Q: What does HSE06 ΔSCF on r2SCAN geometries give for Pb incorporated on the Si sublattice in beta-N4Si3 (charge 0, atom: N with 2 Si at 1.69 Å and 1 Pb at 2.06 Å, 2.1 Å from the defect) (remark: such values missed their lab check)?
A: The N 1s BE shift referenced to the same crystallographic site in the pristine host is -0.59 eV and the N 1s BE shift referenced to the mean over N sites in the pristine host is -0.49 eV.